Simulation summary

GeSi2 (P3m1), (11-20) surface, 5.9 Å film, hydrogen-capped by PBEsol → E_vac − E_CBM 3.32 eV
Ni8SnGeSi6 (Amm2) by r2SCAN → density ρ 7.035 g/cm³, average nearest-neighbor distance 2.326 Å, cell parameter along the c axis 9.536 Å, mean bond length at the Ge site for 10-fold coordination 2.582 Å, mean bond length at the Sn site for 10-fold coordination 2.649 Å
NiCu, (101)-oriented slab, roughly 8 Å in thickness, a {111} face of the cubic parent, outermost copper substituted with ruthenium by LDA → calculated electronic band gap 0.00 eV
HfSnS4 (P-3m1), Nb substituting for Hf, 1 in 4 by LDA (remark: doubtful: the moment doesn't fit the electron count, so bands are partly filled on this k-mesh) → calculated maximum gap around the Fermi energy 0.521 eV, calculated HOMO-LUMO energy gap ΔE_HL 0.000 eV